Calculated properties

compound & space group & case & method & remark & result \\
\hline
Hf2RuAu6 & C2/m & (001) surface, 12.4 Å film & r2SCAN+SOC & - & density of states within about 0.2 eV of the Fermi energy 0.325 states/eV per atom \\
(100)-oriented tetragonal Ti₂Co₂Pd surface & No. 127 & 10.1 Å thick & PBEsol & - & density of states within about 0.2 eV of the Fermi energy 1.005 states/eV per atom \\
(010)-oriented monoclinic Y₅HfP₆ surface & No. 12 & 11.7 Å thick & HSE06 & - & density of states within about 0.2 eV of the Fermi energy 0.181 states/eV per atom \\
Mg3Ga2Al & - & (010) film, about 7 Å thick ({001} on the underlying tetragonal axes), with Cd for the outermost Mg & HSE12+SOC & - & density of states within about 0.2 eV of the Fermi energy 0.345 states/eV per atom \\
Zr2Pt2Ga & C2/c & (100) surface, 8.8 Å film & PBEsol & - & density of states within about 0.2 eV of the Fermi energy 0.734 states/eV per atom \\
(101̄1)-oriented trigonal Ru₂IrO₆ surface & No. 164 & 11.2 Å thick & LDA & - & density of states within about 0.2 eV of the Fermi energy 0.378 states/eV per atom \\
trigonal BaSrPt₂Ga₂ & No. 164 & - & TM & - & density of states within about 0.2 eV of the Fermi energy 0.586 states/eV per atom \\
(010)-oriented orthorhombic Hf₅C₄N surface & No. 71 & 6.9 Å thick & r2SCAN & - & density of states within about 0.2 eV of the Fermi energy 0.159 states/eV per atom \\
Ta2NbMo5 & I4/mmm & (100) surface, 6.7 Å film & HSE06 & - & density of states within about 0.2 eV of the Fermi energy 0.909 states/eV per atom \\
(112̄0)-oriented rhombohedral La₂YSc surface & No. 160 & 5.3 Å thick & BEEF-vdW & - & density of states within about 0.2 eV of the Fermi energy 2.161 states/eV per atom \\
Ir3Co & - & (100) film, about 8 Å thick, with Ni for the outermost Co & HSE06 & - & density of states within about 0.2 eV of the Fermi energy 0.570 states/eV per atom; spin polarisation in the vicinity of the Fermi level -10.04 %; largest single-site spin moment (m_max) 2.340 Bohr magnetons \\
trigonal CoSe₂ & No. 164 & nanosheet, 1L & LDA & - & density of states within about 0.2 eV of the Fermi energy 0.861 states/eV per atom \\
(001)-oriented orthorhombic Fe₅Co₆Si surface & No. 71 & 11.8 Å thick & HSE12s & - & density of states within about 0.2 eV of the Fermi energy 0.146 states/eV per atom; spin polarisation in the vicinity of the Fermi level 55.63 %; largest single-site spin moment (m_max) 3.543 Bohr magnetons \\
tetragonal CaAuBi₂ & No. 129 & - & HSE06 & - & density of states within about 0.2 eV of the Fermi energy 0.433 states/eV per atom \\
NbPd4 & I4/m & (100) surface, 15.6 Å film & LDA & - & density of states within about 0.2 eV of the Fermi energy 0.709 states/eV per atom \\
(110)-oriented monoclinic TaAu₅ surface & No. 12 & 5.6 Å thick & PBEsol & doubtful: this method may have relaxed the cell to another structure than the given one & density of states within about 0.2 eV of the Fermi energy 0.580 states/eV per atom \\
Ru2PtAl3 & Cmmm & (010) surface, 12.6 Å film & r2SCAN & - & density of states within about 0.2 eV of the Fermi energy 0.338 states/eV per atom \\
(010)-oriented orthorhombic Hf₂N surface & No. 58 & 10.9 Å thick & r2SCAN & - & density of states within about 0.2 eV of the Fermi energy 0.614 states/eV per atom \\
(100)-oriented orthorhombic Ba₂GaAsP surface & No. 59 & 6.4 Å thick & r2SCAN & - & density of states within about 0.2 eV of the Fermi energy 0.363 states/eV per atom \\
(100)-oriented tetragonal MgLa₂P₂ surface & No. 127 & 11.5 Å thick & HSE06 & - & density of states within about 0.2 eV of the Fermi energy 0.267 states/eV per atom \\
BaMg2AuZn & I4mm & - & optB88-vdW & - & density of states within about 0.2 eV of the Fermi energy 0.674 states/eV per atom \\
Fe2Ni5 & C2/c & (001) surface, 12.7 Å film & HSE06 & - & density of states within about 0.2 eV of the Fermi energy 0.199 states/eV per atom; spin polarisation in the vicinity of the Fermi level 8.03 %; largest single-site spin moment (m_max) 3.392 Bohr magnetons \\
tetragonal BaPt₄Al₄ & No. 87 & - & r2SCAN+SOC & - & density of states within about 0.2 eV of the Fermi energy 0.327 states/eV per atom \\
monoclinic CuBr₂ & No. 12 & nanosheet, 1L & LDA & - & density of states within about 0.2 eV of the Fermi energy 0.869 states/eV per atom \\